Calculated properties

Crystal	Space group	System	Functional	Remark	Result
Pd4Zn2GaSn	P4/mmm, tetragonal	Sn_{Pd}^{×}, supercell of 32 atoms	r2SCAN+SOC	-	density of states N(E) averaged over approximately EF ± 0.4 eV 0.319 states/eV per atom
AgCu5	Amm2, orthorhombic	-	MACE-MPA-0 (machine-learned potential)	without LO-TO splitting	maximum zone-center phonon frequency (no LO-TO splitting) 218 1/cm
MgH4O2Br2	C2/m	neutral O interstitial, 27-atom cell, from the pure elements	HSE06	doubtful: it includes the strain energy of another functional's geometry	E_f 0.97 eV
Cd3SSe2	P3m1, trigonal	Va_{S}^{×} (site 1 of 2), supercell of 36 atoms	HSE06@PBE	-	theoretical maximum bandgap in the neighbourhood of the Fermi energy 1.578 eV; theoretical energy gap between occupied and unoccupied states 1.578 eV